Computed values

When MnGdO₄ in I4₁/a, #88 is calculated with DFT-PBE, the theoretical band-gap energy is 0.86 eV.

We ran r²SCAN+U on Ti₃Li₄O₈ in F222, #22 (metal: Li, role: cathode) and found that its mean discharge potential against lithium with a lower cut-off of 1.5 V is 1.75 V, its specific capacity for lithium down to 1.5 V is 34 mAh/g and its volumetric change when discharged against lithium to a 1.5 V cut-off is 2 %.

We ran r²SCAN+U on Cs3MnF5 in P63/mcm and found that its formation enthalpy is -2.83 eV per atom.

When OsMg₃H₆ in P6₃/mmc, #194 is calculated with DFT (r2SCAN), the formation enthalpy is -0.24 eV per atom.

We ran hybrid DFT (HSE06) on ramsdellite TiO₂ in Pnma, #62 and found that its formation enthalpy is -3.15 eV per atom. Experiment gives TiO2 (phase not stated) a formation enthalpy of -939.7 kJ/mol (298.15 K).

We ran DFT (r2SCAN) on OsSbTe in P21/c and found that its theoretical smallest direct gap is 1.30 eV.

We ran BEEF-vdW against the same structure on SnSr₂ in Fm3̄m, #225 (compare: structure) and found that its BEEF-vdW energy relative to the lower-energy structure reported in its trial is 32 meV atom⁻¹.

We ran DFT (r2SCAN) on K3AlF6 in Fm-3m and found that its high-frequency dielectric constant ε_∞ (r2SCAN) is 1.91.

When rhombohedral AlLiK₂F₆ in R3̄m, #166 is calculated with DFT (r2SCAN), the formation enthalpy is -3.49 eV per atom.

When Li3Co5O10 in C2/m is calculated with r²SCAN+U, the magnetic moment is 0.00 Bohr magnetons per atom.

We ran r²SCAN+U on Ba2MnTaO6 in I4/mmm and found that its theoretical smallest direct gap is 1.35 eV.

When TiCaLi₂O₄ in Pmn2₁, #31 is calculated with r²SCAN+U, the crystal density is 2.91 g/cm3 and the formation energy ΔE_cp relative to the most competing phases is 38 meV atom⁻¹.